Calculated properties

Task: estimate the r2SCAN result for LaNi3AuGa (space group P2/m).
Answer: Au quadrupolar coupling magnitude 323 MHz and highest-frequency Au NQR line 177 MHz

Q: What does r2SCAN give for NbAuZn (space group No. 107)?
A: The Au quadrupolar coupling magnitude is 103 MHz and the highest-frequency Au NQR line is 51.3 MHz.

Task: estimate the r2SCAN result for CaIr₄B₄ (space group No. 86).
Answer: Ir quadrupolar coupling magnitude 254 MHz and highest-frequency Ir NQR line 137 MHz

Q: What does r2SCAN give for Pd2AuBi2 (space group Immm)?
A: The Au quadrupolar coupling magnitude is 199 MHz, the highest-frequency Au NQR line is 99.4 MHz and the electric field gradient asymmetry η at the bismuth nucleus is 0.11.

Q: What does r2SCAN give for Y₂PdAu (space group No. 11)?
A: The Au quadrupolar coupling magnitude is 222 MHz and the highest-frequency Au NQR line is 120 MHz.

Q: What does r2SCAN give for Mg₂IrAl₃ (space group No. 194)?
A: The Ir quadrupolar coupling magnitude is 379 MHz and the highest-frequency Ir NQR line is 189 MHz.

Q: What does r2SCAN give for Cu2AuIn4 (space group R-3m)?
A: The Au quadrupolar coupling magnitude is 311 MHz and the highest-frequency Au NQR line is 155 MHz.

Q: What does r2SCAN give for Ba₂AuZnGe₂ (space group No. 187)?
A: The Au quadrupolar coupling magnitude is 437 MHz and the highest-frequency Au NQR line is 219 MHz.